Computed values

formula & system & method & remark & core-level Si 2p3/2 binding-energy shift (relative to Si bonded to C and 3 Cl in gaseous Si(nPr)Cl3) [eV] & initial-state part of the Si 2p3/2 shift (relative to Si bonded to C and 3 Cl in gaseous Si(nPr)Cl3) [eV] & final-state (screening) part of the Si 2p3/2 shift (relative to Si bonded to C and 3 Cl in gaseous Si(nPr)Cl3) [eV] \\
\hline
amorphous SiO$_{2}$ surface with OH at an areal density of 4.1 nm⁻² & Si atom (in C3H7ClSi; bonded to C and Cl, and to 2 O of the surface) of the adsorbed product of the step O-H* + O-Si(nPr)Cl2* → (O)2Si(nPr)Cl* + HCl (earlier: Si(nPr)Cl3 binds at O-H and loses Cl as HCl), coverage = 0.69/nm2 & r2SCAN ΔSCF on r2SCAN+rVV10 geometries & not checked against measurements; one small patch, and a learned potential made the glass; the surface is metastable, as it has a lower form; the product may have lower forms & -0.40 & -0.09 & -0.31 \\